Simulation summary

When vacancy-compensated Y-doped ZrO2 in the antipolar Pbca structure, 6.25% Y on cation sites, 1.56% V_O on O sites (clamped to the polar phase's (111) plane at +3% biaxial strain, in its own lowest orientation, one quasi-random Zr30Y2O63 cell) is calculated with r2SCAN+rVV10 (remark: not checked against measurements), the energy relative to the monoclinic film is 35.0 meV per formula unit.

We ran DFT-LDA on ZrO2:Si (Pca2₁, Si on 6.25% of cation sites) (clamped to the polar phase's (001) plane at 0% biaxial strain, in its own lowest orientation, one quasi-random Zr30Si2O64 cell) (remark: not checked against measurements) and found that its energy relative to the monoclinic film is 13.0 meV per formula unit.

We ran DFT-LDA on Al-doped polar orthorhombic HfO2 (Pca2₁) with Al on 6.25% of cation sites and charge-compensating vacancies on 1.56% of O sites (clamped to the polar phase's (001) plane at +3% biaxial strain, in its own lowest orientation, one quasi-random Hf30Al2O63 cell) (remark: not checked against measurements) and found that its energy relative to the monoclinic film is 86.6 meV per formula unit.

When vacancy-compensated Al-doped Hf0.5Zr0.5O2 in the antipolar Pbca structure, 6.25% Al on cation sites, 1.56% V_O on O sites (clamped to the polar phase's (001) plane at +3% biaxial strain, in its own lowest orientation, one quasi-random Hf15Zr15Al2O63 cell) is calculated with GGA-PBEsol (remark: not checked against measurements), the energy relative to the monoclinic film is 104.5 meV per formula unit.